| Compound | System | Method | Remark | Core-level Y 3d5/2 binding energy (from the vacuum level of the adsorbate-free surface, calibrated to one measured line) [eV] |
|---|---|---|---|---|
| bixbyite Y2O3 exposing an adsorbate-free (111) plane | surface Y atom (bonded to 5 O, and to S of the adsorbate; 0.9 Å below the adsorbate-free surface's top heavy atom; one of 3 alike) beside reacted EtSH (split into C2H5S (on Y) and H (on O)), adsorbate coverage of 0.52 per nm² | PBEsol ΔSCF on r2SCAN+rVV10 geometries | its lab check passed, but had no case like this; its calibration, in a metal, may not carry over; other products may be lower; less sure for a transition metal in a compound | 160.80 |